First-principles data

compound; system; method; remark; standard deviation of the site-dependent formation energy for the charge state q = 0 [eV]; standard deviation of the site-dependent formation energy for the charge state q = -2 [eV]
interstitial O in amorphous InGaZnO4 (cooled at 270 K/ps); Fermi level at the conduction band minimum, against ½O2; r²SCAN; "a learned potential made the glass; not checked against measurements, and a related check on crystals missed"; 0.21; 0.36